| Formula | Symmetry | System | Functional | Remark | Result |
|---|---|---|---|---|---|
| NbRh₂Al | - | (110) surface slab, thickness ≈ 8 Å, Cd substituted for the outermost Al | DFT-PBEsol | - | work function 4.58 eV |
| monoclinic ordered RbPt₂Se₀.₅S₂.₅ | Cm | - | DFT-PBEsol | - | mean electron mass 0.45 electron masses |
| tetragonal Cu₂InBi₂Se₂O₄ | I4/mmm | iron atom occupying a bismuth lattice site (Fe_Bi), sublattice concentration 1/8 | r2SCAN+rVV10 | - | substitution energy 0.40 eV |
| monoclinic Zr₂Sn₃S₅Se₅ | Cm | - | DFT (LDA) | - | density of states within about 0.4 eV of the Fermi level 0.237 states/eV per atom |
| La2Y4Sn3N2 | I-4m2 | - | DFT-PBEsol | - | density of states within about 0.4 eV of the Fermi level 0.255 states/eV per atom; energy of mixing from La6Sn3N2 and Y6Sn3N2 in the I4/mmm structure 47.23 meV/atom |
| monoclinic ordered Mg₀.₂₅Zn₀.₇₅WO₄ | P2 | neutral magnesium interstitial (Mgᵢ), 24-site supercell, all Δμ = 0 relative to the elemental phases | hybrid DFT (HSE06) | doubtful: it includes the strain energy of another functional's geometry | defect formation energy 0.09 eV |
| triclinic NaScAsPO₇ | P1 | - | DFT (r2SCAN) | - | mean electron mass 0.76 electron masses |
| tetragonal LaYAgAl | P4mm | indium atom occupying an aluminum lattice site (In_Al), sublattice concentration 1/8 | DFT (LDA) | doubtful: it includes the strain energy of another functional's geometry | substitution energy -0.28 eV |
| monoclinic NaH₂S₂O₄ | C2 | selenium atom occupying an oxygen lattice site (Se_O) (site 3 of 4), 6.25% Se doping | HISS | doubtful: the cell isn't fully relaxed | calculated widest gap near the Fermi level 5.072 eV; calculated gap between filled and empty levels 5.072 eV |
| MoNi2Si2 | P4/mbm | (100) surface, 16.8 Å film | hybrid DFT (HSE06) | - | work function 5.25 eV |
| monoclinic Pd₂Au₂Cu | C2/m | cadmium atom occupying a palladium lattice site (Cd_Pd) (next to 7 Au, 3 Cu and 2 Pd), 25% Cd doping | DFT (r2SCAN) | - | density of states within about 0.4 eV of the Fermi level 0.348 states/eV per atom |
| rhombohedral AuCu | R3̄m | - | MS1 | - | density of states within about 0.2 eV of the Fermi level 0.308 states/eV per atom; mean Fermi velocity 10.97 10⁵ m/s |
| monoclinic ordered ZnSiP₁.₅Sb₀.₅ | C2 | - | HISS | - | calculated band gap 1.86 eV |
| monoclinic Ca₂NbN₃ (001) surface | C2/c | 10.5-Å-thick slab | PET-OMat-S (machine-learned potential) | - | surface energy 1.25 J/m² |
| Sr4MgZnSb4 | Cm | - | hybrid DFT (HSE06) | - | calculated band gap 1.18 eV |
| tetragonal Fe₃Pd₅ (110) surface | P4/mmm | 7.6-Å-thick slab | HSEsol | doubtful: it includes the strain energy of another functional's geometry | surface energy 1.78 J/m² |